Within DFT (LDA), antipolar o-Hf0.5Zr0.5O2 (Pbca) with Ge substituted at 6.25% of the cation sites (coherent with the (111) plane of the polar phase at +2% biaxial strain, in its own most stable orientation, one SQS supercell (Hf15Zr15Ge2O64)) (remark: not checked against measurements) is found to have a relative energy (polar Pca2_1 film = 0) of 26.8 meV per formula unit.